Simulation summary

LuNi0.5Co0.5O3 (Pnma), random alloy
functional: r²SCAN+U
energy of mixing: 5.5 meV atom⁻¹
regular solution parameter Ω: 0.111 eV per shared site
net spin moment ms: 0.10 μB/atom
density ρ: 9.20 g/cc
relative excess volume V^E/V_Vegard: 0.6 %

Y4SiSe3 (#139), neutral vacant Se site (Va_Se), Se-rich growth, Wyckoff site 2b at x = 0, y = 0, z = 0.5
functional: r2SCAN
unrelaxed formation energy E_f: 4.55 eV

In4As3Se (I-42m), dilute Mg solute
functional: r²SCAN+rVV10
remark: it replaces In; with a chemical potential of -0.58 eV for the replaced atom
impurity solution energy relative to its pure element: -2.23 eV

ordered Hf0.5Zr0.5O2 (#7), Al–Si complex (Al_Zr–Si_Hf), atomically ordered alloy
functional: HSE06
binding energy for EF at midgap (energy cost of separating the pair): 0.49 eV
binding energy for neutral pair from neutral constituents (energy cost of separating the pair): 0.59 eV